Simulation summary

| Formula | Case | Method | Remark | Harmonic frequency ω [cm⁻¹] |
|---|---|---|---|---|
| amorphous SiO2 surface with 4.1 OH groups per nm² | band of the Si-O stretch of O bonded to Hf and Si (mixed with the Si-O stretch of OH bonded to Si; antisymmetric Hf-O stretch of O bonded to Hf and Si; the lower in wavenumber of 2 such; one mode per cell) at the reacting site after the step O-H* + O-HfCl3* → (O)2HfCl2* + HCl (earlier: HfCl4 binds at O-H and loses Cl as HCl), 1.5 nm² surface cell | DFT (PBEsol) | such values missed their lab check in r2SCAN+rVV10; one small patch, and a learned potential made the glass; the product may have lower forms | 966 |